compound, space group, system, theory, "T_N (HSE06, fit to magnetic configurations) [K]"
Mo₂O₆W, No. 162, transition: Néel, "HSE06 fit to orders, Monte Carlo", 1226